TaW5 (Cmmm), at 6 GPa by LDA → near-Fermi-level density of states (DOS, window half-width ≈ 0.2 eV) 0.379 states/eV per atom
TaWS₂Se₂ (P3m1), +2% biaxial strain in the (0001) plane by HSE06+D3(BJ) → near-Fermi-level density of states (DOS, window half-width ≈ 0.2 eV) 0.353 states/eV per atom, ΔE vs. the undeformed cell 12.38 meV per atom, half-trace of the in-plane stress tensor (compression negative) 5.284 GPa
MoPt₃ (Pmmn), +1.6% biaxial strain in the (100) plane by PBEsol → near-Fermi-level density of states (DOS, window half-width ≈ 0.2 eV) 0.754 states/eV per atom, ΔE vs. the undeformed cell 12.34 meV per atom, half-trace of the in-plane stress tensor (compression negative) 7.800 GPa
Sr₂Ir₂AlSi (P4mm), -3% biaxial strain in the (001) plane by r2SCAN → near-Fermi-level density of states (DOS, window half-width ≈ 0.2 eV) 0.659 states/eV per atom, ΔE vs. the undeformed cell 23.72 meV per atom, half-trace of the in-plane stress tensor (compression negative) -4.625 GPa